Relaxed structures from a DFT study of N on O's site next to Sb on Sn's site in SnO2 (P42/mnm)

They can include metastable forms, forms that only their symmetry keeps from distorting, and reference structures, such as a clean host or a free molecule. Many lattices were held, and may come from another functional. Learned potentials proposed many of the starting structures, and made any amorphous part.

A supercell with the defect (1 N, 47 O, 1 Sb and 23 Sn atoms), relaxed in r2SCAN:
72
Lattice="0 0 -9.602 -9.5191 0 3.2007 4.7596 9.5191 0" pbc="T T T"
O -0.881 0.901 -8.083
Sn -2.381 2.379 -8.011
O 0.918 3.842 -8.004
O -0.921 5.712 -7.998
Sn 2.372 7.141 -7.994
O 0.918 8.592 -8.002
O -8.1 1.449 -6.376
O -3.263 1.421 -6.409
O -6.232 3.301 -6.404
O -1.441 3.279 -6.411
Sn -4.754 4.75 -6.397
Sn -0.009 4.767 -6.405
O -3.26 6.152 -6.371
O 1.463 6.211 -6.398
O -1.422 8.044 -6.374
O 3.299 8.081 -6.408
Sn 0.001 9.515 -6.397
O -5.674 0.944 -4.802
O -0.899 0.919 -4.784
Sn -7.139 2.392 -4.793
Sn -2.366 2.365 -4.796
O -3.849 3.8 -4.796
O 0.922 3.83 -4.814
O -5.678 5.694 -4.805
O -0.907 5.672 -4.787
Sn -2.359 7.121 -4.803
Sn 2.376 7.14 -4.799
O -3.853 8.595 -4.841
O 0.92 8.592 -4.798
Sn -9.516 -0.001 -3.197
Sn -4.757 0.001 -3.2
O -8.063 1.448 -3.208
O -3.285 1.44 -3.193
O -6.225 3.319 -3.2
O -1.453 3.299 -3.194
Sn 0.019 4.742 -3.197
Sn -4.757 4.762 -3.203
O -3.298 6.212 -3.21
O 1.473 6.196 -3.195
O -1.469 8.078 -3.209
O 3.266 8.091 -3.215
O -5.678 0.936 -1.602
Sn -7.136 2.388 -1.601
Sn -2.389 2.39 -1.59
O -3.852 3.825 -1.605
O 0.917 3.822 -1.582
O -5.673 5.699 -1.604
O -0.906 5.69 -1.612
Sn -2.373 7.133 -1.602
Sn 2.395 7.152 -1.607
O -3.833 8.577 -1.622
O 0.923 8.591 -1.6
O -0.926 0.948 -1.528
O -8.072 1.486 -0.012
O -3.315 1.455 0.006
O -6.221 3.322 0.005
O -1.475 3.333 0.008
Sn -4.757 4.766 0.002
Sn -0.007 4.781 0.004
O -3.275 6.179 -0.014
O 1.478 6.223 -0.004
O -1.443 8.054 -0.015
O 3.291 8.125 0.024
Sn -4.722 9.486 0.024
Sn -0.008 9.514 0
O -5.686 0.928 1.609
Sn -7.146 2.371 1.597
O -3.853 3.815 1.605
O -5.665 5.704 1.612
Sn -2.41 7.163 1.611
N -3.857 8.591 1.643
Sb -4.725 9.486 3.164

A supercell with the defect (1 N, 47 O, 1 Sb and 23 Sn atoms), relaxed in HSE06:
72
Lattice="0 0 -9.602 -9.5191 0 3.2007 4.7596 9.5191 0" pbc="T T T"
O -0.88 0.897 -8.083
Sn -2.384 2.381 -8.012
O 0.917 3.845 -8.003
O -0.922 5.708 -7.999
Sn 2.372 7.141 -7.993
O 0.917 8.594 -8.001
O -3.263 1.426 -6.409
O -8.098 1.451 -6.376
O -6.234 3.298 -6.404
O -1.445 3.278 -6.412
Sn -4.755 4.751 -6.396
Sn -0.009 4.767 -6.405
O -3.264 6.16 -6.371
O 1.464 6.214 -6.397
O -1.425 8.043 -6.373
O 3.298 8.078 -6.408
Sn 0.001 9.514 -6.397
O -5.673 0.94 -4.803
O -0.897 0.915 -4.784
Sn -7.139 2.391 -4.793
Sn -2.366 2.364 -4.796
O -3.849 3.805 -4.796
O 0.921 3.832 -4.812
O -5.678 5.69 -4.804
O -0.906 5.668 -4.789
Sn -2.358 7.119 -4.804
Sn 2.376 7.139 -4.799
O -3.854 8.598 -4.841
O 0.92 8.595 -4.797
Sn -4.757 0.001 -3.2
O -3.285 1.444 -3.193
O -8.061 1.451 -3.207
O -6.226 3.315 -3.2
O -1.456 3.297 -3.195
Sn 0.019 4.742 -3.197
Sn -4.756 4.762 -3.203
O -3.296 6.213 -3.209
O 1.472 6.199 -3.195
O -1.469 8.073 -3.21
O 3.266 8.084 -3.214
Sn -4.755 9.517 -3.197
O -5.677 0.932 -1.604
Sn -7.135 2.388 -1.6
Sn -2.389 2.39 -1.59
O -3.852 3.828 -1.604
O 0.916 3.825 -1.581
O -5.673 5.695 -1.605
O -0.906 5.686 -1.611
Sn -2.372 7.132 -1.602
Sn 2.394 7.152 -1.607
O -3.832 8.58 -1.622
O 0.923 8.594 -1.599
O -0.927 0.946 -1.527
O -8.067 1.488 -0.012
O -3.314 1.458 0.008
O -6.221 3.32 0.004
O -1.477 3.33 0.008
Sn -4.758 4.767 0.002
Sn -0.007 4.781 0.005
O -3.277 6.184 -0.015
O 1.479 6.226 -0.003
O -1.445 8.053 -0.016
O 3.294 8.118 0.023
Sn -4.72 9.484 0.024
Sn -0.008 9.513 0
O -5.685 0.925 1.608
Sn -7.145 2.372 1.596
O -3.854 3.821 1.606
O -5.666 5.7 1.611
Sn -2.413 7.168 1.611
N -3.857 8.597 1.642
Sb -4.725 9.486 3.164

A supercell with the defect (1 N, 47 O, 1 Sb and 23 Sn atoms), relaxed in PBEsol:
72
Lattice="0 0 -9.602 -9.5191 0 3.2007 4.7596 9.5191 0" pbc="T T T"
O -0.874 0.91 -8.077
Sn -2.383 2.379 -8.011
O 0.909 3.836 -8.005
O -0.91 5.722 -7.997
Sn 2.371 7.139 -7.992
O 0.907 8.583 -8.001
O -8.086 1.442 -6.377
O -3.252 1.412 -6.409
O -6.24 3.309 -6.405
O -1.449 3.284 -6.41
Sn -4.753 4.75 -6.396
Sn -0.01 4.767 -6.404
O -3.247 6.141 -6.372
O 1.472 6.202 -6.397
O -1.434 8.053 -6.375
O 3.29 8.087 -6.407
Sn 0.001 9.515 -6.397
O -0.889 0.926 -4.783
O -5.663 0.953 -4.802
Sn -7.138 2.394 -4.793
Sn -2.367 2.364 -4.796
O -3.86 3.791 -4.797
O 0.913 3.822 -4.815
O -5.668 5.701 -4.805
O -0.896 5.68 -4.786
Sn -2.358 7.12 -4.802
Sn 2.376 7.139 -4.799
O -3.861 8.585 -4.837
O 0.91 8.584 -4.798
Sn -9.516 0 -3.197
Sn -4.757 0.001 -3.2
O -8.053 1.442 -3.208
O -3.276 1.433 -3.192
O -6.233 3.328 -3.199
O -1.463 3.308 -3.195
Sn 0.021 4.74 -3.197
Sn -4.756 4.763 -3.203
O -3.289 6.205 -3.209
O 1.485 6.187 -3.194
O -1.479 8.087 -3.208
O 3.256 8.1 -3.215
O -5.669 0.942 -1.602
Sn -7.135 2.388 -1.601
Sn -2.389 2.391 -1.591
O -3.863 3.817 -1.605
O 0.908 3.813 -1.58
O -5.662 5.708 -1.604
O -0.896 5.697 -1.613
Sn -2.372 7.132 -1.602
Sn 2.396 7.153 -1.607
O -3.842 8.569 -1.622
O 0.913 8.582 -1.6
O -0.917 0.957 -1.535
O -3.306 1.448 0.006
O -8.064 1.48 -0.012
O -6.231 3.331 0.004
O -1.485 3.341 0.008
Sn -4.758 4.767 0.002
Sn -0.007 4.782 0.004
O -3.262 6.168 -0.014
O 1.488 6.215 -0.005
O -1.452 8.06 -0.014
O 3.276 8.132 0.025
Sn -4.721 9.486 0.022
Sn -0.008 9.512 0.001
O -5.678 0.933 1.609
Sn -7.144 2.372 1.596
O -3.864 3.807 1.604
O -5.652 5.714 1.613
Sn -2.411 7.163 1.611
N -3.871 8.576 1.637
Sb -4.726 9.486 3.164

A supercell with the defect (1 N, 47 O, 1 Sb and 23 Sn atoms), relaxed in RPBE:
72
Lattice="0 0 -9.602 -9.5191 0 3.2007 4.7596 9.5191 0" pbc="T T T"
O -0.857 0.931 -8.08
Sn -2.381 2.377 -8.012
O 0.891 3.812 -8.006
O -0.889 5.748 -7.997
Sn 2.371 7.138 -7.992
O 0.888 8.559 -8.001
Sn 0.001 0.001 -6.398
O -8.066 1.416 -6.378
O -3.231 1.387 -6.409
O -6.257 3.334 -6.404
O -1.464 3.304 -6.411
Sn -4.751 4.75 -6.396
Sn -0.011 4.767 -6.405
O -3.22 6.111 -6.372
O 1.493 6.176 -6.397
O -1.455 8.079 -6.375
O 3.271 8.11 -6.407
Sn 0.002 9.516 -6.397
O -0.87 0.949 -4.781
O -5.642 0.978 -4.801
Sn -7.137 2.394 -4.793
Sn -2.366 2.364 -4.795
O -3.878 3.766 -4.797
O 0.894 3.797 -4.815
O -5.645 5.728 -4.806
O -0.873 5.707 -4.785
Sn -2.357 7.122 -4.802
Sn 2.377 7.138 -4.799
O -3.88 8.561 -4.838
O 0.889 8.557 -4.798
Sn -4.755 0 -3.2
O -8.035 1.419 -3.208
O -3.256 1.408 -3.192
O -1.48 3.333 -3.196
O -6.253 3.353 -3.199
Sn 0.024 4.741 -3.197
Sn -4.755 4.763 -3.204
O -3.268 6.18 -3.21
O 1.508 6.163 -3.193
O -1.5 8.113 -3.208
O 3.233 8.13 -3.217
O -5.651 0.965 -1.602
Sn -7.134 2.387 -1.601
Sn -2.386 2.391 -1.591
O -3.882 3.792 -1.605
O 0.889 3.789 -1.579
O -5.64 5.733 -1.603
O -0.875 5.723 -1.614
Sn -2.372 7.133 -1.602
Sn 2.401 7.156 -1.607
O -3.863 8.544 -1.622
O 0.893 8.556 -1.599
O -0.894 0.98 -1.535
O -3.289 1.425 0.004
O -8.045 1.455 -0.011
O -6.25 3.355 0.004
O -1.503 3.365 0.009
Sn -4.756 4.766 0.002
Sn -0.007 4.784 0.004
O -3.24 6.142 -0.014
O 1.509 6.191 -0.006
O -1.474 8.086 -0.013
O 3.253 8.162 0.027
Sn -4.719 9.483 0.024
Sn -0.007 9.512 0
O -5.66 0.956 1.609
Sn -7.143 2.373 1.596
O -3.882 3.78 1.604
O -5.631 5.737 1.613
Sn -2.413 7.162 1.611
N -3.902 8.54 1.639
Sb -4.724 9.482 3.163
